Crystal  Symmetry  Theory  Remark  Energy of mixing from V4NiPd and V4PdPt in the Cmmm structure [meV/atom]
PtPd2NiV8  C2/m  vdW-DF-cx  doubtful: it includes the strain energy of another functional's geometry  4.736